reaction SiH3Cl* → SiH2Cl* + H* on Si-terminated CoSi2(111) precovered with 1.3 iPr-amd per nm², 1.49 nm² cell, iPr-amd: N,N'-diisopropylacetamidinate | harmonic transition-state theory on r2SCAN+rVV10//rev-vdW-DF2 (remark: the same calculation in rev-vdW-DF2 missed its lab check on clean surfaces' barriers; DFT didn't follow the whole path) | log10 of the forward rate coefficient in s⁻¹ at 200 °C: 8.7 | log10 of the forward rate coefficient in s⁻¹ at 300 °C: 9.2 | log10 of the forward rate coefficient in s⁻¹ at 400 °C: 9.6 | log10(k_rev/s⁻¹) at 300 °C, per site at unit coverages: -1.5